Computed values

BaAg3Te3 (#148), neutral barium monovacancy, 28-atom host supercell by r2SCAN+SOC => density of states within about 0.4 eV of the Fermi level 0.686 states/eV per atom
La2Pt4InSi3 (#115), neutral platinum monovacancy (site 2 of 3), 30-atom host supercell by PBEsol => density of states within about 0.4 eV of the Fermi level 0.513 states/eV per atom
Sc3Au2CuZn3 (#157) by PBEsol => density of states within about 0.4 eV of the Fermi level 0.665 states/eV per atom
MnAu4Al2 (#139) by HSE12s => density of states within about 0.4 eV of the Fermi level 0.285 states/eV per atom, largest spin moment on one atom 4.460 μB
Mn2Al3Si2 (#8), neutral interstitial aluminum, 35-atom host supercell by r2SCAN => density of states within about 0.4 eV of the Fermi level 0.344 states/eV per atom, net spin moment of the cell 0.000 μB, largest spin moment on one atom 0.000 μB
ScNi2Zn (#123), neutral zinc on the nickel site, 32-atom host supercell by LDA => density of states within about 0.4 eV of the Fermi level 0.475 states/eV per atom
Co2CuNiP2 (#115) by PBEsol => density of states within about 0.4 eV of the Fermi level 0.477 states/eV per atom, energy of mixing from CoNiP and CoCuP in the P4/nmm structure 4.927 meV/atom
Y7Sc7Te2Se12 (R3), far pair by HSE06 => density of states within about 0.4 eV of the Fermi level 0.478 states/eV per atom
ZrInN2 (#129) by r2SCAN => density of states within about 0.4 eV of the Fermi level 0.169 states/eV per atom
V6PdAl (#200) by HSE06 => density of states within about 0.4 eV of the Fermi level 0.829 states/eV per atom
SrMg2Zn2Ge2 (#166) by HSE06 => density of states within about 0.4 eV of the Fermi level 0.167 states/eV per atom
Pt2Se3S (#164) by LDA => density of states within about 0.4 eV of the Fermi level 0.208 states/eV per atom
TiCoAl (#194), substitutional gallium impurity at the aluminum site (site 1 of 2), 1/12 substitution by v2-sregTM (remark: doubtful: the average over energy may be far from the value at the Fermi level itself, and can even change the other way) => density of states within about 0.4 eV of the Fermi level 0.383 states/eV per atom
Heusler ZrCo2Al by PBEsol+SOC => density of states within about 0.4 eV of the Fermi level 0.605 states/eV per atom, largest spin moment on one atom 0.556 μB, largest orbital moment on one atom, in size 0.017 μB
ZrWMo2S8 (#187) by mBEEF (remark: doubtful: the cell's symmetry or starting geometry may have kept it from a lower structure) => density of states within about 0.4 eV of the Fermi level 0.135 states/eV per atom
Sn2BN (#11) by PBEsol => density of states within about 0.4 eV of the Fermi level 0.316 states/eV per atom
V2NbMoS8 (#44) by r2SCAN+D3(BJ) => density of states within about 0.4 eV of the Fermi level 0.330 states/eV per atom, spin polarisation near the Fermi level -0.37 %, largest spin moment on one atom 1.088 μB
SnSiGe2 (#156) by PBEsol+D3(BJ) => density of states within about 0.4 eV of the Fermi level 0.106 states/eV per atom
LiCu3MnS4 (#215), neutral copper on the manganese site, 36-atom host supercell by r2SCAN (remark: doubtful: the average over energy may be far from the value at the Fermi level itself, and can even change the other way) => density of states within about 0.4 eV of the Fermi level 0.521 states/eV per atom, spin polarisation near the Fermi level 48.89 %
YTi2Rh2 (#139), neutral titanium monovacancy, 25-atom host supercell by r2SCAN => density of states within about 0.4 eV of the Fermi level 0.888 states/eV per atom
La6IrP2Se3 (P-1) by r2SCAN+SOC => density of states within about 0.4 eV of the Fermi level 0.521 states/eV per atom
HfNb2IrO8 (#65), neutral interstitial oxygen, 24-atom host supercell by r2SCAN => density of states within about 0.4 eV of the Fermi level 0.037 states/eV per atom
Ir3Si (I4/mcm), Pb substituting for Si, 1 in 8 by r2SCAN+rVV10 => density of states within about 0.4 eV of the Fermi level 0.548 states/eV per atom
Sc4SiAsS2 (P2/m), neutral Si vacancy, 32-atom cell by HSE06 => density of states within about 0.4 eV of the Fermi level 0.268 states/eV per atom